According to r²SCAN, the Ru-Ir compound Ru2Ir [No. 8] has a mean interband ε″ (800–2500 nm) of 47.

According to r²SCAN, the Mg-Rh-Ga compound MgRh2Ga [No. 123] has a mean interband ε″ (800–2500 nm) of 15.

According to r²SCAN, the Ru-Pd-Pt compound RuPd2Pt2 [No. 166] has a mean interband ε″ (800–2500 nm) of 93.

At the r²SCAN level, the lanthanum palladium phosphide La2Pd3P [No. 69] shows a mean interband ε″ (800–2500 nm) of 27.

According to r²SCAN, the Ba-Rh-Cu compound BaRhCu [No. 187] has a mean interband ε″ (800–2500 nm) of 22.

According to r²SCAN, Hf2PtAl2 [P4/mbm] has a mean interband ε″ (800–2500 nm) of 20.

According to r²SCAN, Mg2Cu6P5 [I4/mmm] has a mean interband ε″ (800–2500 nm) of 7.5.

According to r²SCAN, the La-Ga compound La2Ga3 [No. 64] has a mean interband ε″ (800–2500 nm) of 30.

According to r²SCAN, the Nb-Ga compound NbGa3 [No. 139] has a mean interband ε″ (800–2500 nm) of 11.

According to r²SCAN, the lanthanum palladium gold arsenide La2PdAu3As4 [No. 115] has a mean interband ε″ (800–2500 nm) of 30.

According to r²SCAN, the platinum silver arsenide Pt5AgAs [No. 123] has a mean interband ε″ (800–2500 nm) of 42.

According to r²SCAN, the lanthanum gold silicide LaAuSi2 [No. 63] has a mean interband ε″ (800–2500 nm) of 30.

At the r²SCAN level, the cobalt chromium germanide Co2CrGe [No. 123] shows a mean interband ε″ (800–2500 nm) of 25.

According to r²SCAN, Cu2BSe3 [Cmc21] has a mean interband ε″ (800–2500 nm) of 13.

According to r²SCAN, the Ti-Mn-Ir compound Ti2MnIr [No. 123] has a mean interband ε″ (800–2500 nm) of 30.

At the r²SCAN level, the Y-Sc-Mg compound Y3ScMg12 [No. 123] shows a mean interband ε″ (800–2500 nm) of 32.